Q: What does r2SCAN meta-GGA give for heavily C-doped Si₃Ge (P-4m2) with 0.521% substitution on the Si sublattice (1.9×10²⁰ cm⁻³) (ordered alloy, periodic array of neutral dopants, site next to 4 Si, undoped r2SCAN lattice, site symmetry -42m, no SOC) (remark: not checked against measurements; another form is close in energy, and other methods may prefer it)?
A: The energy of the conduction valley at 0.33 of the way from Γ to Z relative to the band edge (undoped host) is 0.189 eV and the change on doping in the energy of the conduction valley at 0.33 of the way from Γ to Z relative to the band edge is 0.011 eV.

Q: What does ωB97M-V/SMD//B3LYP-D4 with no outer waters give for [Mn(C₂H₆O₇P₂)(H₂O)₄]⁺ dissolved in water (octahedral, quintet, ligand bound by 2 phosphoryl O, protonated at alcohol O and phosphoryl O ×2; ligand, in any protonation state: 1-hydroxyethane-1,1-diphosphonate)?
A: The intrinsic atomic orbital charge on Mn is 1.73 e, the intrinsic atomic orbital charge on the 1-hydroxyethane-1,1-diphosphonate ligand is -1.24 e, the mean intrinsic atomic orbital charge per water ligand is 0.13 e, the intrinsic atomic orbital charge on the most positive H is 0.456 e and the spin population on Mn is 3.83.

Q: What does LC-ωPBE-D3(BJ)/SMD//B3LYP-D4 with no outer waters give for the aqueous conversion of [Ce(C2H4O7P2)(H2O)4]⁻ (roughly pentagonal bipyramidal, doublet, ligand bound by 3 phosphoryl O, protonated at alcohol O) to [Ce(C2H5O7P2)(OH)(H2O)3]⁻ (octahedral, doublet, ligand bound by 2 phosphoryl O, protonated at alcohol O and phosphoryl O) (balanced by liquid water; ligand, in any protonation state: 1-hydroxyethane-1,1-diphosphonate) (remark: not checked against measurements)?
A: The standard Gibbs energy change at 25 °C is 8.3 kJ/mol.

Task: estimate the r2SCAN+rVV10 result for the reaction Si-H + NH3 → Si-NH2 + H2 of one molecule with one Si-H bond in Si₅₂N₅₆H₁₆ supercell representing Si-rich amorphous SiN:H with 13 at% H (at one 1.49 Å bond picked as typical, with the attacked Si bonded to 1 H, 2 N and 1 Si, and the leaving H to 1 Si, in the product) (remark: the glass is a bond-switching model).
Answer: Bader charge of the attacked Si 2.44 e and Bader charge of the molecule's N -1.60 e

Task: estimate the r2SCAN+rVV10 result for a free-standing (-111) film of 6 cation layers cut from monoclinic (P21/c) HfO2 (bare, doped with 1 N for O and 1 F for O per 44 Å² cell, dopants in the second cation layer) (remark: not checked against measurements).
Answer: mean change on doping in the bond vectors of cation layer 1 (counted from the face near the dopants) 0.13 Å, mean change on doping in the bond vectors of cation layer 2 (counted from the face near the dopants) 0.13 Å, mean change on doping in the bond vectors of cation layer 3 (counted from the face near the dopants) 0.03 Å, mean change on doping in the bond vectors of cation layer 4 (counted from the face near the dopants) 0.01 Å, mean change on doping in the bond vectors of cation layer 5 (counted from the face near the dopants) 0.00 Å and mean change on doping in the bond vectors of cation layer 6 (counted from the face near the dopants) 0.00 Å

Task: estimate the PBEsol on HSE06 geometries result for F on C's site next to Ga on Si's site in 4H-SiC [P63mc] (4H polytype, charge +1, spin 1/2, on the hexagonal site of Si and the quasi-cubic site of C, about C1 symmetry, nucleus: C with 4 Si at 1.85 to 1.89 Å, 1.85 Å from the atom with the most spin) (remark: this charge is never the stable one).
Answer: isotropic ¹³C hyperfine coupling a 1.32 MHz, axial ¹³C hyperfine coupling b (A∥ = a + 2b) 3.41 MHz and net spin on the atom (in its Voronoi cell) 0.036 electrons

Q: What does HSE06 ΔSCF on r2SCAN geometries give for a Ga-for-Al substitution next to an O vacancy (GaAl–VO) in alpha-alumina [R3̄c] (charge -2, atom: Ga with 4 O at 2.13 to 2.73 Å and 3 Al at 2.33 to 2.65 Å, part of the defect) (remark: such values missed their lab check, which had only other elements)?
A: The core-level Ga 2p binding-energy shift (relative to Ga on Al's site at charge 0) is -2.88 eV.

Task: estimate the RPBE on rescaled PBEsol geometries result for the close-packed ledge of type A, with a fourfold microfacet, on (111)-oriented surfaces of nickel (Ni) [Fm3̄m] (obtained from the unreconstructed stepped (223) surface with single-layer steps and 9.9 Å terraces) (remark: such dipoles came out smaller than the few measured ones).
Answer: step dipole moment per period (positive if it lowers the work function) 0.120 D

Q: What does r2SCAN+rVV10 give for the reaction SiH4(g) + NH2* → NH(SiH3)* + H2(g) (exchange with a surface group; the molecule's Si atom gives one of its own H atoms to the leaving group, and takes the surface's) at a surface In atom on InN(0001) surface with spectator H adatoms away from the reaction site (H-covered to 0.75 monolayer, next to an H-covered In, 1.30 nm² periodic surface cell) (remark: not checked against measurements; the surface rearranged as it relaxed)?
A: The reaction energy (from the separated reactants to the separated products) is -0.29 eV.

Q: What does optB86b-vdW give for a parallel bilayer of CdI2-type PbBr2 sliding from AbC AbC to AbC BcA stacking (anion positions in capital letters, lowest atomic plane first) (remark: not checked against measurements)?
A: The lattice constant (fixed at the lone layer's) is 4.352 Å.

Q: What does r2SCAN on HSE06 geometries give for a Si-for-In substitution next to a Zn-for-In substitution (SiIn–ZnIn) in bixbyite indium oxide [Ia3̄] (charge +1, spin 1/2, on the In site with 6 O at a mean 2.19 Å and the In site with 6 O at a mean 2.19 Å, about C1 symmetry, nucleus: O with 3 In at 2.12 to 2.20 Å and 1 O at 2.23 Å, with the most spin) (remark: a lower, rearranged state exists; in a test radical the isotropic part was over 25% off the all-electron value)?
A: The isotropic ¹⁷O hyperfine coupling a is -92.9 MHz and the axial ¹⁷O hyperfine coupling b (A∥ = a + 2b) is -85.1 MHz.

Q: What does PBEsol ΔSCF on r2SCAN+rVV10 geometries give for a C atom (in C3H5O2; bonded to 3 H and C) of reacted EtCOOH (split into C3H5O2 (on Zr) and H (on O)) on clean (1̄11) face of ZrO₂ in the monoclinic phase (at a coverage of 0.75/nm²) (remark: its lab check passed, but had no case like this; other products may be lower)?
A: The core-level C 1s binding energy (from the vacuum level of the adsorbate-free surface, calibrated to one measured line) is 290.06 eV.

Task: estimate the PBEsol on HSE06 geometries result for a Mo-for-Al substitution (MoAl) in wurtzite aluminum nitride [P6₃mc] (charge 0, spin 1/2, about Cs symmetry, nucleus: Al with 4 N at 1.87 to 1.91 Å, 3.3 Å from the atom with the most spin, mean of 2 alike) (remark: the ground state is unsure; the sign means little, as η is near 1).
Answer: quadrupole coupling eQVzz/h of ²⁷Al -2.87 MHz

Q: What does RPBE + a Boltzmann size-effect model give for Ta₃B₄ [Immm] (monocrystalline, zero surface specularity, mean over crystallographic orientations) (remark: not checked against measurements; its bulk resistivity comes from a calculation that missed its lab check)?
A: The square-wire resistivity at 295 K (5 nm wide) is 31.6 μΩ cm, the square-wire resistivity at 295 K (10 nm wide) is 20.9 μΩ cm, the square-wire resistivity at 295 K (20 nm wide) is 15.5 μΩ cm and the square-wire resistivity at 295 K (50 nm wide) is 12.3 μΩ cm.

Task: estimate the HSE06 hybrid DFT result for a P-for-O substitution (PO) in wurtzite zinc oxide [P6₃mc] (overall spin moment 1 μB when the defect charge is +4, 0 μB when it is +3) (remark: it has rearranged away from the named sites; one charge is never the lowest (negative U); the same atoms are lower as another defect; an unsure charge correction; one vibration describes it poorly; from an extrapolated curve; such barriers missed their lab check, and real ones can be far lower).
Answer: classical capture barrier from the configuration-coordinate curves (electron capture at charge +4) 0.26 eV

Task: estimate the ωB97M-V//r2SCAN+rVV10 result for the ligand transfer F* + HI → I* + HF, which hands I to the added Al atom (originally bonded to 5 F) on α-AlF3(01-12) with one added AlF3 unit (1.92 nm² cell) (remark: r2SCAN+rVV10 missed its lab check on barriers; the barrier may be largely the molecule's release from another site).
Answer: activation barrier (from the adsorbed state) 1.66 eV, transition-state energy (relative to the separated reactants) 0.86 eV and reverse barrier (from the adsorbed products) 0.88 eV

Task: estimate the B3LYP-D4/C-PCM result for the first transition state in the aqueous cleavage of the Si-N bond of SiCl(OH)2-NHSiH3 (a cluster model of nitride with leftover Cl) by OH⁻ with N(CH3)4⁺ (3 further explicit waters, etchant at 1 mol/L, its parts already together, associative path; at this point: Si-O forms and H transfer).
Answer: Si-N distance (bond to the leaving group) 1.704 Å, magnitude of the imaginary frequency 130 cm-1, Si-O distance (forming bond) 2.666 Å and angle between the forming bond and the bond to the leaving group 82 degrees

Q: What does HSE06 on r2SCAN geometries give for a Zn atom (neighbours O at 1.89, 1.90, 2.03 and 2.04 Å; nearest metal In at 2.87 Å; 7.02 Å from the defect) at an O vacancy holding one H (charge 0; as H on metal; the missing O was bonded to 1 In, 1 Ga and 1 Zn; nearest metals In at 2.1 Å, Zn at 2.1 Å, Ga at 3.0 Å, Ga at 3.5 Å and Zn at 3.7 Å) in low-density a-InGaZnO₄ (ρ = 4.75 g/cm³) (remark: not checked against measurements; a learned potential made the glass; the isotropic part lacks core polarization; this form is never the stable one in HSE06)?
A: The isotropic ⁶⁷Zn hyperfine coupling is 4.2 MHz, the principal ⁶⁷Zn hyperfine value (smallest in size) is 3.0 MHz, the principal ⁶⁷Zn hyperfine value (middle in size) is 3.6 MHz and the principal ⁶⁷Zn hyperfine value (largest in size) is 5.9 MHz.

Task: estimate the rev-vdW-DF2//r2SCAN+rVV10 result for the reaction O-Sb(OEt)2* + Se(SiMe3)2 → O-Sb(OEt)(Se(SiMe3))* + SiMe3(OEt) (ligand swap with a co-reactant; following O-H* + Sb(OEt)3 → O-Sb(OEt)2* + EtOH; the grafted Sb is bonded to one O of the surface) on α-cristobalite SiO₂(101) with 4.9 Q3 silanols (single Si-OH) per nm² (in-plane supercell area 1.63 nm²) (remark: not checked against measurements; includes a rearrangement after desorption).
Answer: desorption energy of the gaseous product -0.18 eV

Q: What does optB88-vdW on rev-vdW-DF2 geometries give for an ordered monolayer of the phosphonic acid C12H11O3P (R-PO(OH)2 → RPO3H* + H*, R = biphenyl-4-yl, H* on a surface anion) on bare GaN(10-10) (3.04 molecules per nm², 1 per cell) (remark: this kind of calculation missed its lab check; such changes were mostly too negative; protons moved, so the layer isn't quite the equation's product)?
A: The change in work function on coating (the step in the vacuum level, with no band bending) is 0.77 eV.

Task: estimate the harmonic transition-state theory on rev-vdW-DF2 result for the reaction Co(Me-amd)2* → Co(CH3NC(CH3)NCH2)(Me-amd)* + H* on Co/Si-terminated CoSi(100) precovered with 5.1 CH3 per nm² (1.56 nm² cell, Me-amd: N,N'-dimethylacetamidinate) (remark: this method missed its lab check on clean surfaces' barriers; may be too fast, as any rise to the separated fragments isn't counted).
Answer: log10 of the forward rate constant in s⁻¹ (200 °C) 2.1, log10 of the forward rate constant in s⁻¹ (300 °C) 3.9, log10 of the forward rate constant in s⁻¹ (400 °C) 5.2 and log10 of the reaction probability per collision from the gas (300 °C, if the layer doesn't block it) 0.0

Q: What does harmonic transition-state theory on r2SCAN+rVV10//rev-vdW-DF2 give for HCHO(a) → CH₂(a) + O(a) on Ir(111) precovered with 1.9 hexafluoroacetylacetonato ligands/nm² (1.61 nm² cell, hfac: hexafluoroacetylacetonate) (remark: the same calculation in rev-vdW-DF2 missed its lab check on clean surfaces' barriers; any barrier to entering the layer is left out)?
A: The log10 of the reaction probability per collision from the gas (300 °C, if the layer doesn't block it) is -3.4.

Q: What does r2SCAN+rVV10 give for the Pt(111)/w-Al₀.₆₇Sc₀.₃₃N(0001)/Pt(111) capacitor in short circuit (8 cation planes thick, ordered alloy with zigzag chains of the rarer cation, fcc Pt strained to fit the film, single domain, with 1/3 F added for each outermost cation at its top interface, polarized away from the top interface, planes counted from the interface that the polarization points away from) (remark: not checked against measurements; an interface reacted)?
A: The out-of-plane polar cation-anion offset in cation plane 1 is 0.94 Å, the out-of-plane polar cation-anion offset in cation plane 2 is 0.52 Å, the out-of-plane polar cation-anion offset in cation plane 3 is 0.52 Å, the out-of-plane polar cation-anion offset in cation plane 4 is 0.51 Å, the out-of-plane polar cation-anion offset in cation plane 5 is 0.51 Å and the out-of-plane polar cation-anion offset in cation plane 6 is 0.51 Å.

Q: What does RPBE//r2SCAN+rVV10 give for the etch step (*As)2(*AsF)InF → the surface without it + InF(g) (InF leaving; once the site has reacted with 1 F2) on clean (110) surface of InAs (1.57 nm² slab cell) (remark: not checked against measurements; it's only for a move to another site)?
A: The reaction energy (to the adsorbed products, before desorption) is 0.27 eV.